DFT results

With r2SCAN, we obtain for an O atom (neighbours Ga at 1.81 Å (which has 4 O), Ga at 1.87 Å (4 O), Ga at 1.91 Å (4 O); 2.42 Å from the defect) at an O vacancy (charge +2; the missing O was bonded to 2 In and 2 Ga; nearest metals Ga at 2.3 Å, In at 2.3 Å, Ga at 2.6 Å, In at 2.6 Å and In at 3.4 Å) in amorphous In-Ga-Zn-O (In:Ga:Zn = 4:2:3) (remark: not checked against measurements; a learned potential made the glass; without the cell's charged background, about 0.2 eV higher per unit of positive charge; with the core hole its sign may differ) an initial-state ΔBE(O 1s) vs. the O mean in the defect-free film of 1.12 eV and an O 1s BE shift (initial state only, same atom, defective minus pristine) of 0.77 eV. Calculations on Al(C<sub>2</sub>H<sub>5</sub>)<sub>2</sub>F adspecies on the Al termination of Al<sub>3</sub>Ti(110) with RPBE//rev-vdW-DF2 (remark: the same calculation in rev-vdW-DF2 missed its lab check; some starts fell apart, so it may be short-lived) yield a chemisorption or physisorption energy (negative if bound) of -0.41 eV and an E<sub>form</sub> using solid Al and CH<sub>4</sub>, HF and H<sub>2</sub> gases as references of 1.52 eV.